Calculated properties

According to r2SCAN+rVV10, Sr6Se5 in C2/m has an energy offset between the first and second valence bands of 2.69 eV.
At the r²SCAN level, orthorhombic ordered Sc0.5Al0.5N in Pmc2_1, orthorhombic shows an energy offset between the first and second valence bands of 0.33 eV.